First-principles data

Pt₂H [Cm, No. 8], spin-unpolarized
functional: r2SCAN+rVV10
heat of formation: 0.06 eV/atom